First-principles data

Cu₂PSe₄ (space group I4̄2m, No. 121) by PBEsol -> DOS within ~0.4 eV of E_F 0.599 states/eV per atom
GaLa₂Ni₄Si₃ (space group P4̄m2, No. 115), Ga_Ni[0] defect (site 2 of 3), supercell of 30 atoms by HSE06 -> DOS within ~0.4 eV of E_F 0.446 states/eV per atom
Ca₂Pd₃Si (space group R3̄m, No. 166), V_Pd[0] defect, supercell of 24 atoms by HISS -> DOS within ~0.4 eV of E_F 0.212 states/eV per atom
NbRh₃ (space group Pm3̄m, No. 221) by HSE06 -> DOS within ~0.4 eV of E_F 0.395 states/eV per atom
HgSb₂ (space group P3̄m1, No. 164), Bi_Sb defect, doped with 8.33% bismuth by TM -> DOS within ~0.4 eV of E_F 0.351 states/eV per atom
Cr₂PtRh₅ (space group Fmm2, No. 42), two solute atoms near each other by r2SCAN-L -> DOS within ~0.4 eV of E_F 1.073 states/eV per atom, spin polarization P close to the Fermi level 29.33 %, total magnetization of the cell 6.809 μB, largest on-site spin moment 2.402 μB
SrPd6Sb4 (space group P-6m2), neutral Pd-on-Sb antisite (9-fold site), 33-atom cell by vdW-DF-cx -> DOS within ~0.4 eV of E_F 0.544 states/eV per atom
Ca3Zn2Ga9 (space group C2/m) by r2SCAN -> DOS within ~0.4 eV of E_F 0.312 states/eV per atom